Simulation summary

Q: What does r2SCAN + harmonic transition-state theory give for a dangling bond on a Si atom bonded to three O atoms, near the interface of nitrided SiO₂ on Si₀.₇₅Ge₀.₂₅(110) strained to Si (6.1 Å into the amorphous SiO2 from interface 1, total charge 0, reaction: Si• + H2O → Si-OH + H) (remark: one path at one site in one model; the bonds that change differ from those named; only one step of a longer route, starting from an intermediate; the products have a lower arrangement; only H's modes are counted; no tunnelling; not checked against measurements)?
A: The ratio of reverse rate constants for H and D, k_r(H)/k_r(D), at 125 °C is 1.3 and the ratio of reverse rate constants for H and D, k_r(H)/k_r(D), at 400 °C is 1.4.

Task: estimate the r2SCAN + harmonic transition-state theory result for an O vacancy near the interface of SiO₂ on Si-strained Si₀.₅Ge₀.₅(001) (5.7 Å into the amorphous SiO2 from interface 1, total charge 0, reaction: Si-Si + a free H atom → Si• + H-Si, or a bridge of H) (remark: one path at one site in one model; only H's modes are counted; no tunnelling; not checked against measurements).
Answer: ratio of reverse rate constants for H and D, k_r(H)/k_r(D), at 125 °C 4.3 and ratio of reverse rate constants for H and D, k_r(H)/k_r(D), at 400 °C 2.3

Q: What does r2SCAN + harmonic transition-state theory give for a Si dangling bond (backed by three Si) near the interface of HfO2 on Si(001) (0.6 Å into the Si from interface 1, the upper (001) face of Si against HfO2, total charge -1, reaction: Si-H + H in a bond of the channel → bare Si + H2) (remark: one path at one site in one model; the products have a lower arrangement; only H's modes are counted; no tunnelling; the same calculation in HSE06 missed its lab check)?
A: The ratio of reverse rate constants for H and D, k_r(H)/k_r(D), at 125 °C is 3.6 and the ratio of reverse rate constants for H and D, k_r(H)/k_r(D), at 400 °C is 2.6.